Formula	Space group	Functional	Result
Sc$_{3}$Ru$_{3}$Ge$_{2}$Si	P$\bar{6}$2m, No. 189	DFT (r2SCAN)	mean Bader charge (Sc) 1.58 e; mean Bader charge (Ru) -0.95 e; mean Bader charge (Ge) -1.12 e; mean Bader charge (Si) 0.36 e
RbPu$_{2}$Cl$_{5}$	I4/mcm, No. 140	r2SCAN+U	mean Bader charge (Rb) 0.88 e; mean Bader charge (Pu) 1.54 e; mean Bader charge (Cl) -0.79 e
Cs$_{2}$CdNp$_{2}$S$_{6}$	C2/m, No. 12	r2SCAN+rVV10	mean Bader charge (Cs) 0.82 e; mean Bader charge (Cd) 1.02 e; mean Bader charge (Np) 2.06 e; mean Bader charge (S) -1.13 e
Na$_{6}$RhF$_{12}$	P$\bar{1}$, No. 2	DFT (r2SCAN)	mean Bader charge (Na) 0.91 e; mean Bader charge (Rh) 2.22 e; mean Bader charge (F) -0.64 e
BaH(OH)	P4/nmm, No. 129	DFT (r2SCAN)	mean Bader charge (Ba) 1.52 e; mean Bader charge (O) -1.35 e; mean Bader charge (H) -0.09 e
KAcCr$_{2}$O$_{8}$	P$\bar{3}$m1, No. 164	DFT (r2SCAN)	mean Bader charge (K) 0.90 e; mean Bader charge (Cr) 2.21 e; mean Bader charge (Ac) 2.43 e; mean Bader charge (O) -0.97 e
Nb$_{2}$Co$_{3}$Ga	P6$_{3}$/mmc, No. 194	DFT (r2SCAN)	mean Bader charge (Nb) 0.85 e; mean Bader charge (Co) -0.42 e; mean Bader charge (Ga) -0.43 e
MgVF5	P21/c	r2SCAN+U	mean Bader charge (Mg) 1.81 e; mean Bader charge (V) 2.14 e; mean Bader charge (F) -0.79 e
MoMnSi	P$\bar{6}$2m, No. 189	DFT (r2SCAN)	mean Bader charge (Mo) 0.37 e; mean Bader charge (Mn) 0.34 e; mean Bader charge (Si) -0.71 e
C$_{16}$H$_{9}$BCl$_{4}$F$_{2}$N$_{2}$O	P$\bar{1}$, No. 2	r2SCAN+rVV10	mean Bader charge (F) -0.86 e
Mo6AlGe	Pm-3	DFT (r2SCAN)	mean Bader charge (Mo) -0.09 e; mean Bader charge (Al) 1.21 e; mean Bader charge (Ge) -0.66 e
BaBi$_{2}$Nb$_{2}$O$_{9}$	Cmc2$_{1}$, No. 36	DFT (r2SCAN)	mean Bader charge (Ba) 1.58 e; mean Bader charge (Bi) 1.97 e; mean Bader charge (Nb) 2.84 e; mean Bader charge (O) -1.25 e
TaPt$_{8}$Ga$_{2}$	C2/m, No. 12	DFT (r2SCAN)	mean Bader charge (Ta) 1.88 e; mean Bader charge (Pt) -0.47 e; mean Bader charge (Ga) 0.93 e
Ag$_{3}$In(PO$_{4}$)$_{2}$	C2/m, No. 12	DFT (r2SCAN)	mean Bader charge (Ag) 0.71 e; mean Bader charge (In) 2.13 e; mean Bader charge (P) 3.86 e; mean Bader charge (O) -1.50 e
BaMg3Ag2	C2/m	DFT (r2SCAN)	mean Bader charge (Ba) 1.22 e; mean Bader charge (Mg) 1.15 e; mean Bader charge (Ag) -2.34 e
Na2Ca3Br8	C2/m	r2SCAN+rVV10	mean Bader charge (Na) 0.88 e; mean Bader charge (Ca) 1.56 e; mean Bader charge (Br) -0.80 e